Calculated properties

Fe5PtPd4 (Cmmm) by MACE-MPA-0 (machine-learned potential) → bulk modulus 175 GPa
aluminum tantalum carbide (Al$_{2}$TaC$_{2}$) (#44) by PBEsol → density of states within about 0.4 eV of the Fermi level 0.360 states/eV per atom, energy relative to the C2/c order 11.52 meV/atom
Bi$_{3}$SbSeTe$_{5}$ (#6), +1% (001) biaxial strain, out-of-plane dimension fixed by HSE06+D3 → mean distance to the nearest neighbour 3.016 Å, shortest distance from Sb to its first shell of neighbours 2.934 Å, longest distance from Sb to its first shell of neighbours 3.192 Å
CaCo2Ga2 (I4/mmm) by HISS+SOC (remark: doubtful: it relaxed to a cell whose proportions differ from the given one's by over 8%) → calculated band gap 0.00 eV
lithium sodium fluoride (LiNa$_{2}$F$_{4}$) (#227) by SevenNet-l3i5 (machine-learned potential) → shear modulus (Hill average) 6.49 GPa, Young's modulus (Hill average) 18.32 GPa, elastic constant C11 45.93 GPa, elastic constant C12 29.26 GPa, elastic constant C44 5.48 GPa, Poisson's ratio (Hill average) 0.412
Tl3AsS3 (R3m), -1.6% biaxial strain in the (0001) plane by HSE06@PBE → calculated smallest direct gap 1.264 eV
intermetallic Ni$_{2}$AuCuIn$_{8}$ (#89), [001], [110] shear strain component = +0.75% by r2SCAN+SOC → density of states within about 0.4 eV of the Fermi level 0.404 states/eV per atom
thallium ytterbium fluoride (TlYbF$_{3}$) (#221) by PBEsol → bulk modulus 72 GPa
barium nickel oxide (BaNi$_{4}$O$_{7}$) (#176) by r2SCAN → volume 12.1 Å³ per atom
CuPS3 (P42/mnm), at 2 GPa by GAM → volume 21.0 Å³ per atom
YNiS3 (Pnma), -1% biaxial strain in the (001) plane by PBEsol → longest distance from Ni to its first shell of neighbours 2.327 Å, strain normal to the (001) plane 2.430 %
titanium palladium nickel silicide (Ti$_{2}$PdNiSi$_{4}$) (#6), lattice parameters set to Hf$_{2}$PdNiSi$_{4}$ values by r2SCAN → mean distance to the nearest neighbour 2.501 Å, mean distance from the Ti site to its 12 nearest neighbours 2.877 Å